| crystal | symmetry | case | functional | remark | result |
|---|---|---|---|---|---|
| monoclinic ordered GaP0.5As0.5 | No. 8 | +2% isotropic strain within the (010) plane | PBEsol | doubtful | mean electronic dielectric constant ε∞ 12.64; static refractive index n(0) averaged over directions 3.556 |
| orthorhombic S1 Sn3 | No. 25 | +1% isotropic strain within the (001) plane | PBEsol | - | strain energy Es 1.586 meV/atom; average in-plane normal stress (+ tensile, − compressive) 0.943 GPa |
| monoclinic Ni8 P2 Sb1 | No. 12 | - | PBEsol | - | mean atomic volume 12 A^3/atom |
| Ta4AuHgC2 | P-6m2 | - | LAK | - | formation energy from the elements -0.3 eV atom⁻¹ |
| monoclinic Ba2 Bi1 Mg2 O1 P1 | No. 8 | - | PBEsol | - | formation energy from the elements -1.3 eV atom⁻¹ |
| Pb4MnSe2Te3 | I4mm | +2.4% biaxial strain in the (001) plane | HSE06 | not the ground state | calculated energy band gap 0.9 eV |
| tetragonal O5 Tl4 W1 | No. 79 | - | r²SCAN | - | mean atomic volume 18 A^3/atom |
| C34H16 | P21/c | -1.5% biaxial strain in the (001) plane | r²SCAN+rVV10 | - | me* 1.16 m₀ |
| LiLaPt2Al2 | P-3m1 | - | r²SCAN | - | density ρ 8.636 g/cm3; mean nearest-neighbour distance 2.679 angstrom; unit-cell parameter a 4.333 angstrom; c-axis lattice parameter 6.975 angstrom; mean distance between the lithium site and the 12 closest atoms 2.814 angstrom |
| tetragonal Al4 Ce1 Ga2 Ir1 | No. 123 | pressure: 6 GPa | r²SCAN | - | mean atomic volume 17 A^3/atom |
| cubic K3 O4 Sb1 | No. 218 | - | TPSSh | - | calculated minimum direct band gap 4.080 eV |
| hexagonal Re3 Se2 Te4 | No. 187 | - | HSE12 | - | calculated energy band gap 0.0 eV |
| hexagonal Bi1 In1 | No. 187 | +2% strain applied along the [0001] axis | HSE06 | doubtful: it relaxed to a cell whose proportions differ from the given one's by over 8% | average DOS within approximately ±0.2 eV of the Fermi level 0.447 states/eV per atom; Fermi velocity averaged over the Fermi surface 12.01 10⁵ m/s; strain energy Es 3.508 meV/atom; σ_uniaxial (tensile > 0) 1.516 GPa |
| orthorhombic B2 Cr2 Ni1 | No. 71 | - | r²SCAN-L | doubtful: it includes the strain energy of another functional's geometry | formation energy from the elements -0.3 eV atom⁻¹ |
| tetragonal Br3 Pb1 Tl1 | No. 140 | - | r²SCAN | - | formation energy from the elements -1.1 eV atom⁻¹ |
| trigonal N1 Ta2 | No. 162 | +1.2% strain applied along the [1-100] axis | PET-MAD-S 1.6 (machine-learned potential) | - | strain energy Es 1.527 meV/atom; σ_uniaxial (tensile > 0) 3.035 GPa |